Relaxed structures from a DFT study of the etch step (*AsH)(*F)GaF2 → the surface without it + GaF3(g) (GaF3 leaving; once the site has reacted with 3 HF) on bare GaAs(110)

They can include metastable forms, forms that only their symmetry keeps from distorting, and reference structures, such as a clean host or a free molecule. Many lattices were held, and may come from another functional. Learned potentials proposed many of the starting structures, and made any amorphous part.

A slab (30 As, 2 F, 30 Ga and 2 H atoms), relaxed in r2SCAN+rVV10 with the first 24 atoms held:
64
Lattice="11.9803 0 0 0 11.2952 0 0 0 22.5" pbc="T T F"
As 1.997 1.584 6
As 5.99 1.583 6
As 9.984 1.584 6
As 1.997 7.231 6
As 5.99 7.231 6
As 9.984 7.231 6
Ga 0 0.397 6.671
Ga 3.993 0.396 6.671
Ga 7.987 0.396 6.671
Ga 0 6.044 6.671
Ga 3.993 6.044 6.671
Ga 7.987 6.044 6.671
Ga 1.996 2.787 8.159
Ga 5.99 2.787 8.159
Ga 9.984 2.787 8.159
As 0 4.211 8.239
As 3.993 4.21 8.239
As 7.987 4.21 8.239
Ga 1.997 8.434 8.158
Ga 5.99 8.434 8.159
Ga 9.984 8.434 8.158
As 0 9.858 8.238
As 3.993 9.858 8.238
As 7.987 9.858 8.238
Ga 8.007 0.005 10.239
As 1.977 1.432 10.232
As 5.983 1.418 10.218
As 10.001 1.43 10.233
Ga 3.968 5.652 10.229
Ga 8.009 5.657 10.223
As 1.98 7.078 10.236
As 5.99 7.065 10.214
As 10.003 7.078 10.239
Ga 3.96 11.293 10.242
Ga 0.005 5.616 10.255
Ga 0.001 11.266 10.253
Ga 5.984 2.843 12.222
As 3.936 4.174 12.203
As 8.029 4.183 12.195
Ga 5.948 8.535 12.175
As 3.947 9.899 12.23
As 8.018 9.852 12.238
Ga 10.028 2.727 12.34
As 0.026 4.188 12.264
Ga 1.962 8.456 12.288
Ga 10.046 8.451 12.296
As 0.007 9.926 12.27
Ga 1.978 2.654 12.386
Ga 8.192 0.356 13.844
Ga 0.007 6.037 13.83
Ga 3.743 5.957 13.787
Ga 8.208 5.964 13.778
As 5.966 1.297 14.129
As 5.974 6.954 14.106
Ga 3.785 0.006 14.243
Ga 0.028 0.136 14.248
As 10.05 1.628 14.531
As 1.947 7.315 14.528
As 10.025 7.293 14.522
As 1.989 1.578 14.555
H 6.115 2.258 15.287
H 5.948 7.919 15.265
F 4.162 10.096 15.519
F 11.924 10.151 15.512

A slab (30 As, 2 F, 30 Ga and 2 H atoms), relaxed in r2SCAN+rVV10 with the first 24 atoms held:
64
Lattice="11.9803 0 0 0 11.2952 0 0 0 22.5" pbc="T T F"
As 1.997 1.584 6
As 5.99 1.583 6
As 9.984 1.584 6
As 1.997 7.231 6
As 5.99 7.231 6
As 9.984 7.231 6
Ga 0 0.397 6.671
Ga 3.993 0.396 6.671
Ga 7.987 0.396 6.671
Ga 0 6.044 6.671
Ga 3.993 6.044 6.671
Ga 7.987 6.044 6.671
Ga 1.996 2.787 8.159
Ga 5.99 2.787 8.159
Ga 9.984 2.787 8.159
As 0 4.211 8.239
As 3.993 4.21 8.239
As 7.987 4.21 8.239
Ga 1.997 8.434 8.158
Ga 5.99 8.434 8.159
Ga 9.984 8.434 8.158
As 0 9.858 8.238
As 3.993 9.858 8.238
As 7.987 9.858 8.238
Ga 0.003 0 10.235
Ga 7.984 0.001 10.233
As 2.023 1.395 10.197
As 5.961 1.394 10.197
As 9.983 1.424 10.232
Ga 0.007 5.651 10.235
Ga 3.986 5.675 10.224
Ga 7.968 5.653 10.234
As 9.979 7.066 10.22
As 1.993 7.108 10.255
As 5.982 7.109 10.256
Ga 3.99 11.187 10.314
Ga 2.02 2.833 12.167
Ga 5.97 2.834 12.164
As -0.001 4.208 12.238
As 7.986 4.212 12.238
As 3.993 4.256 12.247
As 0.015 9.806 12.198
As 7.961 9.808 12.196
Ga 9.982 2.788 12.283
Ga 9.975 8.409 12.283
Ga 2.136 8.504 12.325
Ga 5.839 8.507 12.326
As 3.986 10.08 12.455
Ga 8.149 0.278 13.78
Ga 11.827 0.28 13.779
Ga 0.019 6.077 13.78
Ga 3.987 6.097 13.844
Ga 7.95 6.08 13.78
As 1.946 1.414 14.202
As 6.049 1.417 14.201
As 9.976 7.229 14.447
As 9.987 1.609 14.511
As 1.985 7.271 14.484
As 5.986 7.276 14.486
Ga 3.999 0.447 15.18
H 1.524 2.435 15.235
H 6.469 2.438 15.235
F 3.999 10.019 15.588
F 3.999 1.396 16.695

A slab (30 As, 2 F, 30 Ga and 2 H atoms), relaxed in r2SCAN+rVV10 with the first 24 atoms held:
64
Lattice="11.9803 0 0 0 11.2952 0 0 0 25" pbc="T T F"
As 1.997 1.584 6
As 5.99 1.583 6.001
As 9.984 1.584 6
As 1.997 7.231 6
As 5.99 7.231 6
As 9.984 7.231 6
Ga 0 0.397 6.671
Ga 3.993 0.396 6.671
Ga 7.987 0.396 6.671
Ga 0 6.044 6.671
Ga 3.993 6.044 6.671
Ga 7.987 6.044 6.671
Ga 1.996 2.787 8.159
Ga 5.99 2.787 8.159
Ga 9.984 2.787 8.159
As 0 4.211 8.239
As 3.993 4.21 8.239
As 7.987 4.21 8.239
Ga 1.997 8.434 8.158
Ga 5.99 8.434 8.159
Ga 9.984 8.434 8.158
As 0 9.858 8.238
As 3.993 9.858 8.238
As 7.987 9.858 8.238
Ga 0.006 0.006 10.232
Ga 7.983 0.006 10.231
As 2.026 1.401 10.2
As 5.961 1.4 10.202
As 9.985 1.428 10.232
Ga 0.006 5.654 10.235
Ga 3.986 5.676 10.226
Ga 7.966 5.654 10.233
As 9.977 7.068 10.218
As 1.993 7.111 10.257
As 5.981 7.112 10.259
Ga 3.992 11.189 10.315
Ga 2.016 2.841 12.173
Ga 5.966 2.839 12.176
As 7.983 4.216 12.24
As 11.976 4.218 12.243
As 0.014 9.814 12.196
As 7.963 9.814 12.195
Ga 9.981 2.792 12.285
As 3.991 4.264 12.257
Ga 9.976 8.413 12.28
Ga 2.134 8.512 12.328
Ga 5.841 8.511 12.331
As 3.988 10.085 12.458
Ga 8.146 0.281 13.784
Ga 11.82 0.286 13.78
Ga 0.018 6.086 13.791
Ga 7.952 6.086 13.78
Ga 3.987 6.11 13.852
As 1.937 1.423 14.205
As 6.044 1.414 14.206
As 9.974 7.241 14.448
As 9.981 1.613 14.512
As 1.984 7.282 14.49
As 5.991 7.284 14.49
Ga 3.988 0.448 15.174
H 1.516 2.44 15.243
H 6.462 2.432 15.245
F 3.98 10.025 15.601
F 3.989 1.413 16.68

A slab (30 As, 3 F, 30 Ga and 3 H atoms), relaxed in r2SCAN+rVV10 with the first 24 atoms held:
66
Lattice="11.9803 0 0 0 11.2952 0 0 0 25" pbc="T T F"
As 1.997 1.584 6
As 5.99 1.583 6.001
As 9.984 1.584 6
As 1.997 7.231 6
As 5.99 7.231 6
As 9.984 7.231 6
Ga 0 0.397 6.671
Ga 3.993 0.396 6.671
Ga 7.987 0.396 6.671
Ga 0 6.044 6.671
Ga 3.993 6.044 6.671
Ga 7.987 6.044 6.671
Ga 1.996 2.787 8.159
Ga 5.99 2.787 8.159
Ga 9.984 2.787 8.159
As 0 4.211 8.239
As 3.993 4.21 8.239
As 7.987 4.21 8.239
Ga 1.997 8.434 8.158
Ga 5.99 8.434 8.159
Ga 9.984 8.434 8.158
As 0 9.858 8.238
As 3.993 9.858 8.238
As 7.987 9.858 8.238
As 2.027 1.378 10.193
As 5.979 1.398 10.206
As 9.971 1.425 10.233
Ga 7.974 5.643 10.242
Ga 4.026 5.693 10.198
Ga 11.967 5.662 10.225
As 1.998 7.083 10.227
As 9.969 7.082 10.237
Ga 7.981 11.276 10.246
As 6.003 7.121 10.255
Ga 4.021 11.183 10.329
Ga 11.962 11.291 10.252
Ga 2.078 2.874 12.108
As 4.088 4.223 12.175
As 7.991 4.198 12.235
As 11.969 4.168 12.201
Ga 2.114 8.608 12.166
As 11.97 9.863 12.24
Ga 6.031 2.704 12.281
Ga 9.965 2.724 12.334
Ga 9.968 8.448 12.296
Ga 5.841 8.541 12.305
As 7.949 9.854 12.26
As 3.98 10.106 12.499
Ga 7.957 0.408 13.824
Ga 11.783 5.948 13.791
Ga 4.195 5.974 13.803
Ga 7.951 6.037 13.8
Ga 11.807 0.222 14.01
As 1.992 6.978 14.091
As 1.864 1.585 14.202
As 5.835 1.399 14.357
As 9.909 1.591 14.531
As 6.019 7.301 14.511
As 9.934 7.258 14.5
H 6.561 2.52 15.112
H 1.286 2.617 15.149
H 2.009 7.882 15.294
F 3.308 9.72 15.644
F 0.553 10.52 15.584
Ga 2.356 11.191 15.851
F 2.413 0.55 17.475

A slab (30 As, 3 F, 30 Ga and 3 H atoms), relaxed in r2SCAN+rVV10 with the first 24 atoms held:
66
Lattice="11.9803 0 0 0 11.2952 0 0 0 25" pbc="T T F"
As 1.997 1.584 6
As 5.99 1.583 6.001
As 9.984 1.584 6
As 1.997 7.231 6
As 5.99 7.231 6
As 9.984 7.231 6
Ga 0 0.397 6.671
Ga 3.993 0.396 6.671
Ga 7.987 0.396 6.671
Ga 0 6.044 6.671
Ga 3.993 6.044 6.671
Ga 7.987 6.044 6.671
Ga 1.996 2.787 8.159
Ga 5.99 2.787 8.159
Ga 9.984 2.787 8.159
As 0 4.211 8.239
As 3.993 4.21 8.239
As 7.987 4.21 8.239
Ga 1.997 8.434 8.158
Ga 5.99 8.434 8.159
Ga 9.984 8.434 8.158
As 0 9.858 8.238
As 3.993 9.858 8.238
As 7.987 9.858 8.238
As 2.025 1.38 10.195
As 5.979 1.398 10.206
As 9.968 1.426 10.237
Ga 7.975 5.644 10.242
Ga 4.023 5.695 10.197
Ga 11.966 5.659 10.226
As 1.993 7.083 10.227
As 9.969 7.083 10.239
Ga 7.981 11.275 10.249
As 6.002 7.121 10.255
Ga 4.019 11.185 10.328
Ga 11.96 11.294 10.25
Ga 2.071 2.873 12.114
As 4.083 4.223 12.176
As 7.988 4.2 12.237
As 11.96 4.163 12.203
Ga 2.106 8.609 12.164
As 11.966 9.868 12.236
Ga 6.028 2.705 12.282
Ga 9.956 2.719 12.344
Ga 5.84 8.542 12.304
Ga 9.968 8.451 12.295
As 7.947 9.855 12.262
As 3.977 10.104 12.495
Ga 7.951 0.401 13.837
Ga 11.779 5.946 13.79
Ga 4.193 5.975 13.806
Ga 7.949 6.045 13.797
Ga 11.805 0.214 14.018
As 1.987 6.976 14.089
As 1.865 1.576 14.204
As 5.83 1.399 14.358
As 9.906 1.583 14.542
As 6.016 7.303 14.513
As 9.933 7.26 14.499
H 6.554 2.521 15.113
H 1.3 2.602 15.165
H 1.998 7.875 15.294
F 3.342 9.696 15.617
F 0.577 10.486 15.564
Ga 2.381 11.161 15.825
F 2.445 0.508 17.455

A slab (30 As, 3 F, 30 Ga and 3 H atoms), relaxed in r2SCAN+rVV10 with the first 24 atoms held:
66
Lattice="11.9803 0 0 0 11.2952 0 0 0 25" pbc="T T F"
As 1.997 1.584 6
As 5.99 1.583 6.001
As 9.984 1.584 6
As 1.997 7.231 6
As 5.99 7.231 6
As 9.984 7.231 6
Ga 0 0.397 6.671
Ga 3.993 0.396 6.671
Ga 7.987 0.396 6.671
Ga 0 6.044 6.671
Ga 3.993 6.044 6.671
Ga 7.987 6.044 6.671
Ga 1.996 2.787 8.159
Ga 5.99 2.787 8.159
Ga 9.984 2.787 8.159
As 0 4.211 8.239
As 3.993 4.21 8.239
As 7.987 4.21 8.239
Ga 1.997 8.434 8.158
Ga 5.99 8.434 8.159
Ga 9.984 8.434 8.158
As 0 9.858 8.238
As 3.993 9.858 8.238
As 7.987 9.858 8.238
Ga 0.003 -0.001 10.244
As 2.02 1.408 10.218
As 5.975 1.369 10.181
As 9.983 1.426 10.238
Ga 3.993 5.697 10.197
Ga 7.989 5.653 10.234
Ga 11.975 5.653 10.232
As 1.989 7.101 10.227
As 9.985 7.086 10.239
As 6 7.104 10.256
Ga 3.984 11.187 10.326
Ga 8.007 11.272 10.258
Ga 5.941 2.872 12.08
As 3.938 4.226 12.175
As 7.996 4.197 12.232
As 11.966 4.167 12.203
Ga 2.143 8.628 12.166
Ga 1.982 2.711 12.306
Ga 9.971 2.716 12.347
Ga 5.873 8.526 12.303
Ga 9.984 8.453 12.298
As 0.017 9.871 12.255
As 7.975 9.854 12.252
As 4.025 10.107 12.494
Ga 0.018 0.417 13.832
Ga 11.793 5.948 13.789
Ga 4.218 5.962 13.802
Ga 7.961 6.042 13.794
Ga 8.124 0.209 14.027
As 2.015 6.991 14.087
As 6.107 1.602 14.19
As 2.142 1.402 14.376
As 10.036 1.577 14.546
As 6.036 7.288 14.521
As 9.945 7.258 14.5
H 1.412 2.526 15.122
H 6.687 2.634 15.136
H 2.032 7.9 15.289
F 7.329 10.492 15.557
F 4.438 9.859 15.656
Ga 5.549 11.214 15.834
F 5.555 0.595 17.454

A slab (30 As, 3 F, 30 Ga and 3 H atoms), relaxed in r2SCAN+rVV10 with the first 24 atoms held:
66
Lattice="11.9803 0 0 0 11.2952 0 0 0 25" pbc="T T F"
As 1.997 1.584 6
As 5.99 1.583 6.001
As 9.984 1.584 6
As 1.997 7.231 6
As 5.99 7.231 6
As 9.984 7.231 6
Ga 0 0.397 6.671
Ga 3.993 0.396 6.671
Ga 7.987 0.396 6.671
Ga 0 6.044 6.671
Ga 3.993 6.044 6.671
Ga 7.987 6.044 6.671
Ga 1.996 2.787 8.159
Ga 5.99 2.787 8.159
Ga 9.984 2.787 8.159
As 0 4.211 8.239
As 3.993 4.21 8.239
As 7.987 4.21 8.239
Ga 1.997 8.434 8.158
Ga 5.99 8.434 8.159
Ga 9.984 8.434 8.158
As 0 9.858 8.238
As 3.993 9.858 8.238
As 7.987 9.858 8.238
Ga 0.003 0.003 10.244
As 2.02 1.411 10.218
As 5.976 1.373 10.182
As 9.982 1.429 10.241
Ga 3.993 5.694 10.199
Ga 7.988 5.65 10.238
Ga 11.97 5.651 10.233
As 1.987 7.096 10.224
As 9.983 7.084 10.237
As 5.998 7.102 10.255
Ga 3.984 11.19 10.321
Ga 8.007 11.275 10.257
Ga 5.94 2.872 12.087
As 3.939 4.23 12.184
As 7.994 4.201 12.242
As 11.961 4.167 12.205
Ga 2.135 8.627 12.158
As 7.97 9.852 12.247
Ga 1.981 2.717 12.305
Ga 5.868 8.525 12.301
Ga 9.98 8.455 12.293
As 0.012 9.873 12.252
Ga 9.966 2.713 12.354
As 4.019 10.105 12.485
Ga 0.012 0.413 13.837
Ga 4.214 5.973 13.808
Ga 11.79 5.954 13.784
Ga 7.959 6.055 13.796
Ga 8.116 0.198 14.029
As 2.009 6.999 14.085
As 6.094 1.583 14.189
As 2.132 1.409 14.378
As 6.032 7.3 14.526
As 9.946 7.267 14.499
As 10.026 1.568 14.551
H 1.39 2.535 15.113
H 6.661 2.607 15.153
H 2.023 7.911 15.286
F 4.422 9.817 15.626
F 7.315 10.469 15.551
Ga 5.525 11.179 15.812
F 5.52 0.543 17.439

A slab (30 As, 29 Ga and 3 H atoms), relaxed in r2SCAN+rVV10 with the first 24 atoms held:
62
Lattice="11.9803 0 0 0 11.2952 0 0 0 25" pbc="T T F"
As 1.997 1.584 6
As 5.99 1.583 6.001
As 9.984 1.584 6
As 1.997 7.231 6
As 5.99 7.231 6
As 9.984 7.231 6
Ga 0 0.397 6.671
Ga 3.993 0.396 6.671
Ga 7.987 0.396 6.671
Ga 0 6.044 6.671
Ga 3.993 6.044 6.671
Ga 7.987 6.044 6.671
Ga 1.996 2.787 8.159
Ga 5.99 2.787 8.159
Ga 9.984 2.787 8.159
As 0 4.211 8.239
As 3.993 4.21 8.239
As 7.987 4.21 8.239
Ga 1.997 8.434 8.158
Ga 5.99 8.434 8.159
Ga 9.984 8.434 8.158
As 0 9.858 8.238
As 3.993 9.858 8.238
As 7.987 9.858 8.238
Ga -0.001 0.009 10.236
As 2.02 1.41 10.219
As 5.973 1.394 10.206
As 9.972 1.429 10.231
Ga 4.01 5.654 10.226
Ga 7.977 5.654 10.233
Ga 11.972 5.665 10.219
As 2.001 7.079 10.218
As 9.975 7.088 10.235
Ga 7.982 11.281 10.243
As 5.991 7.103 10.251
Ga 3.995 11.198 10.332
Ga 2.122 8.62 12.138
As 0 4.182 12.184
As 4.007 4.156 12.195
As 7.963 4.211 12.221
As -0.001 9.876 12.244
Ga 1.997 2.721 12.304
Ga 6.006 2.708 12.275
Ga 9.962 2.787 12.298
Ga 5.846 8.534 12.283
Ga 9.969 8.466 12.286
As 7.954 9.861 12.258
As 3.994 10.098 12.505
Ga 8.018 0.431 13.804
Ga 11.934 0.448 13.788
Ga 4.204 5.924 13.788
Ga 11.768 5.947 13.774
Ga 7.954 6.041 13.789
As 1.998 6.969 14.058
As 2.067 1.416 14.382
As 5.904 1.413 14.369
As 9.976 1.624 14.487
As 6.008 7.282 14.494
As 9.931 7.267 14.491
H 1.322 2.553 15.098
H 6.644 2.553 15.084
H 2.004 7.874 15.267
